formula, space group, method, density of states within about 0.4 eV of the Fermi level [states/eV per atom]
TaWS4, Pmmn, HSE06+D3(BJ), 0.287